Calculated properties

- reaction of the SiO2 model cluster Si(OH)3-OSi(OH)3 with OH⁻ and N(CH3)4⁺ in water that breaks the Si–O bond, 3 further explicit waters, etchant at 1 mol/L, its parts already together, associative path: ωB97M-V/C-PCM//B3LYP-D4 (remark: this method missed its lab check; the change with temperature is unreliable) log10 of the Eyring rate constant per bond (s⁻¹) at 80 °C and 1 M preassociated etchant 4.3
- inward diffusion of H at the Rh(111) surface, the most weakly bound atom of an adsorbed layer of 14.2 H atoms/nm² (8 per cell), with the others left on the surface, from its most stable site up to 2.15 Å deep to that 2.15 to 4.3 Å deep, no tunneling: RPBE + harmonic transition-state theory on rescaled rev-vdW-DF2 geometries and vibrations (remark: not checked against measurements) log₁₀(k/s⁻¹) at 200 °C 7.1, log₁₀(k/s⁻¹) at 300 °C 8.1, log₁₀(k/s⁻¹) at 400 °C 8.8
- SnO2 (P42/mnm) with Zr on 4.17% of the Sn sites (1.1×10²¹ cm⁻³), periodic array of neutral dopants, at the undoped r2SCAN lattice, no spin-orbit coupling: LAK on r2SCAN geometries (remark: not checked against measurements) folding-corrected conduction band slope dE/dk relative to the undoped band's, at the energy one electron per dopant would fill up to 0.96, spectral weight of the unfolded conduction band at the level corresponding to one electron per dopant 95 %, Zr character of the CB (at EF for 1 e⁻ per dopant) 0.3 %, replaced-atom character of the undoped conduction band at the energy corresponding to a filling of one electron per dopant 2.3 %
- aqueous-phase Si–N bond breaking by H2SO4 in silicon nitride modeled by the Si(NH2)2F-NHSiH3 cluster, 3 further explicit waters, etchant at 1 mol/L, its parts already together, associative path: PBE0-D3(BJ)/SMD//B3LYP-D4 (remark: this method missed its lab check; probably overstates the barrier, as another protonated group would leave first; ωB97M-V's Si-N barriers are far below those from measured etch rates) ΔG‡ at 25 °C (maximum rise in G from the reactants or any prior minimum) 37.6 kJ mol⁻¹, log10 of the Eyring rate constant per bond (s⁻¹) at 25 °C and 1 M preassociated etchant 6.2
- a-SiO2 (1.4 free OH nm⁻²), etch step (*O)3Si(OH) + HF(g) + H2O(g) → (*O)2SiF(OH) + *OH + H2O(g) (HF breaking the Si-O back bond, with H2O as the proton's relay), at the Si that starts bonded to O at 1.62, O at 1.63, O at 1.65 and O at 1.66 Å, whose 1.66 Å bond breaks, 1.45 nm² cell: HSE06-D3(BJ)//r2SCAN+rVV10 (remark: one patch of a glass that a learned potential made; one site of one small amorphous model; the surface is metastable, as it has a lower form) calculated electronic band gap of the thin slab prior to the step, with surface states included 6.90 eV, highest occupied level of the slab relative to the vacuum level before reaction -8.95 eV, energy of the lowest unoccupied state of the initial slab, referenced to vacuum -2.05 eV, calculated electronic gap of the thin slab model at the TS geometry, counting surface states 6.75 eV
- clean Co(0001), inhibitor layer of butanethiol (bound by BuSH → C4H9S* + ½ H2), 1.47 nm² cell: RPBE//r2SCAN+rVV10 (remark: r2SCAN+rVV10 missed its lab check on layers' densities and losses) reaction energy per added molecule from 4.1 to 4.8 per nm² -0.48 eV, reaction energy per added molecule from 4.8 to 5.4 per nm² -0.12 eV, reaction energy per added molecule from 5.4 to 6.1 per nm² 0.18 eV, reaction energy per added molecule from 6.1 to 6.8 per nm² 4.77 eV
- BMe3 adsorbed on amorphous HfO2 with 6.7 OH per nm², coverage 0.84 per nm², intact: r2SCAN+rVV10 (remark: one small patch, and a learned potential made the glass) q_ads (Bader, net) -0.05 e, change in vacuum level on adsorption 0.66 eV
- amorphous InGaZnO4 with a low mass density of 5.24 g cm⁻³, Ga atom (bonded to 4 O; 2.70 Å from the defect) at an O vacancy holding two H (charge 0; as two H on metals; the missing O was bonded to 2 Ga and 2 Zn; nearest metals Ga at 1.8 Å, Zn at 2.1 Å, Ga at 2.7 Å, Zn at 2.7 Å and Zn at 3.6 Å): LAK on r2SCAN geometries (remark: such values missed their lab check; a learned potential made the glass; includes a lasting rearrangement of the glass) ⁷¹Ga quadrupolar coupling constant C_Q -14.6 MHz
- amorphous mixed oxide of indium, gallium and zinc in the atomic proportions 5:1:6, O atom (bonded to 2 In and 1 Ga; 2.59 Å from the defect) at interstitial H (charge -1; as H on metal; nearest metals Ga at 1.6 Å, Ga at 2.4 Å, Zn at 2.4 Å, Zn at 2.9 Å and In at 3.2 Å): HSE06 on r2SCAN geometries (remark: such values missed their lab check; a learned potential made the glass; usually not the lowest form at this charge) ¹⁷O quadrupolar coupling constant C_Q 5.41 MHz
- exit-channel complex of the gas-phase RhCl(PF3)2 + Si2H6 → RhH(PF3)2 + SiH3SiH2Cl ligand exchange, singlet: ωB97X-D3(BJ) Rh–H Mayer bond order (shorter extra bond linking the reactants) 0.42, length of the longer additional bond between the reactants (Rh-H) 1.76 Å, Mayer BO (Rh-H, longer additional reactant–reactant bond) 0.38, Hirshfeld charge of the first reactant fragment 0.01 e
- an isolated pair of neutral Kr atoms, lowest electronic state found, head-on collision, by centre-of-mass energy: scalar-relativistic PBE0 (remark: the same calculation in r2SCAN missed its lab check on noble gases' repulsion below 80 eV) apsis of the collision at 1 eV 2.671 Å, apsis of the collision at 3 eV 2.334 Å, apsis of the collision at 10 eV 1.941 Å, apsis of the collision at 30 eV 1.562 Å, apsis of the collision at 100 eV 1.171 Å, apsis of the collision at 300 eV 0.875 Å
- ScAl7N8 (Cm), antimony at the scandium position, an ordered alloy, in the growth that favours it most, with chemical potentials relative to the elements of 0 eV for Sb and -3.33 eV for Sc: r2SCAN with HSE06 band edges (remark: the host itself is unstable; the chemical potentials are unsure; not checked against measurements) defect formation energy of the +2 charge state for EF at the valence band edge -3.08 eV, defect formation energy of the +1 charge state for EF at the valence band edge 0.34 eV, defect formation energy of the 0 charge state for EF at the valence band edge 3.90 eV, defect formation energy of the -1 charge state for EF at the valence band edge 8.77 eV, defect formation energy of the -2 charge state for EF at the valence band edge 13.93 eV, defect formation energy of the -3 charge state for EF at the valence band edge 19.66 eV
- indium zinc oxide (amorphous, 1 In per 2 Zn), Zn atom (bonded to 4 O; 2.55 Å from the defect) at interstitial H (charge +1; as a hydroxyl; nearest metals Zn at 2.4 Å, Zn at 2.6 Å, Zn at 2.6 Å, In at 2.7 Å and In at 2.8 Å): LAK on r2SCAN geometries (remark: such values missed their lab check; a learned potential made the glass) C_Q(⁶⁷Zn) 15.2 MHz
- (0001)-oriented α-Al2O3 with a hydroxylated surface (15.3 bridging OH sites/nm²), band of the O-H stretch of hydrogen-bonded OH bonded to two Al (2 modes per cell) at the reacting site before the step O-H* + HfCl4 → O-HfCl3* + HCl, 1.4 nm² cell: r2SCAN+rVV10 (remark: such values missed their lab check in r2SCAN+rVV10; rough for a hydrogen-bonded group) anharmonic frequency (Morse estimate) 3374 cm⁻¹
- CHF2CF2CHF + H⁺ + 2e⁻ channel in the electron ionization of gas-phase CHF2CF2CH2F, parent molecule: 1,1,2,2,3-pentafluoropropane: PBE0-D3(BJ)//ωB97X-D3(BJ) 0 K thermochemical threshold energy 17.74 eV
- O2 adsorbed on Ru/Si-terminated CsCl-type RuSi(110): rev-vdW-DF2 shortest O–Ru bond length between adsorbate and surface 2.02 Å, shortest O–Si bond length between adsorbate and surface 1.75 Å, d_O–O of the adsorbed species 1.52 Å
- heavily zinc-doped InAs (F-43m, 1.1×10²¹ dopant atoms/cm³ on 6.25% of the indium sites), periodic array of neutral dopants, at the undoped r2SCAN+rVV10 lattice, no spin-orbit coupling: TASK on r2SCAN geometries (remark: the same calculation in HSE06 missed its lab check) upward shift of the absorption onset energy 0.571 eV, optical effective mass of holes m*_opt 0.488 m0, unscreened plasma energy ħω_p 1.77 eV
- clean Mo(110), surface Mo atom (bonded to 10 Mo, and to O and C of the adsorbate; 0.1 Å above the adsorbate-free surface's top heavy atom; one of 3 alike) beside intact adsorbed W(CO)6, coverage 0.89 per nm²: PBEsol ΔSCF on r2SCAN+rVV10 geometries (remark: its lab check passed, but had no case like this; partly dissociated, with a bond stretched by over 18%) binding energy of the Mo 3d5/2 photoemission line (zero at the Fermi level, calibrated using one measured line) 227.96 eV, Mo 3d5/2 binding energy shift relative to the substrate peak 0.06 eV
- gaseous AlMe2(CF3), name: dimethyl(trifluoromethyl)aluminium: ωB97M-V without VV10//ωB97X-D3(BJ) (remark: not checked against measurements) electronic contribution to the mean static polarizability 9.92 Å³
- Ru(EtCp)2 adsorbed on Ru(10-11): rev-vdW-DF2 shortest C–Ru bond length between adsorbate and surface 2.29 Å, longest intra-adsorbate C-C bond length 1.53 Å, longest Ru-C bond length in the adsorbate 2.24 Å
- amorphous phase of Zr2Al2O7, reaction Al-O + NH3 → Al-NH2 + H-O of one molecule with one Al-O bond, at one 1.78 Å bond picked as typical, with the attacked Al bonded to 5 O, and the leaving O to 2 Al and 1 Zr at angles of 95° and 136° to the bond, with the molecule beside it, before it reacts: r2SCAN+rVV10 (remark: a learned potential made the glass; other bonds change too) Bader charge on Al at the site of attack 2.47 e, net atomic charge of the leaving O from Bader analysis -1.59 e, AIM charge on the nitrogen atom from the reactant molecule -1.51 e, Bader effective charge of the H atom that undergoes transfer 0.50 e
- clean Cu(111), reaction BuSH → SH* + C4H9* (BuSH = butanethiol), 0.88 nm² cell: rev-vdW-DF2//r2SCAN+rVV10 (remark: r2SCAN+rVV10 missed its lab check on barriers) transition-state energy relative to the adsorbed state 1.09 eV, ETS relative to the separated reactants 0.18 eV
- zinc-blende AlAs (F-43m), oxygen at the arsenic position next to hydrogen at an interstitial site, charge 0, Cs symmetry: RPBE at r2SCAN's lattice (remark: further local modes may be missing) shortest H–Al bond length at the defect (64-site supercell, single k-point) 1.691 Å, average O–Al bond length (2 bonds of the defect O, 64-site supercell, single k-point) 1.884 Å
- amorphous In-Ga-Zn oxide (In:Ga:Zn = 2:1:2), In atom (neighbours O at 2.07, 2.07, 2.13, 2.18 and 2.20 Å; nearest metal Zn at 3.08 Å), defect-free, quenched sample 4: r²SCAN (remark: not checked against measurements; a learned potential made the glass) initial-state indium 1s core-electron binding energy minus its mean value in the film without defects 0.21 eV